Computed values

amorphous InGaZnO4 with a low mass density of 5.53 g cm⁻³, O atom (bonded to 1 In and 2 Zn; 3.22 Å from the defect) at an O vacancy holding one H (charge +1; as H on metal; the missing O was bonded to 1 In, 2 Ga and 1 Zn; nearest metals Ga at 1.7 Å, In at 2.5 Å, Ga at 2.6 Å, Zn at 2.7 Å and Ga at 3.4 Å) by HSE06 on r2SCAN geometries (remark: such values missed their lab check; a learned potential made the glass) => C_Q(¹⁷O) 5.76 MHz